DFT results

According to MS-PBEl, YLuCo4Ge4 [Cmmm] (remark: doubtful: it includes the strain energy of another functional's geometry) has an alloy formation enthalpy from the I4/mmm parent compounds YCo$_{2}$Ge$_{2}$ and LuCo$_{2}$Ge$_{2}$ of 1.646 meV per atom.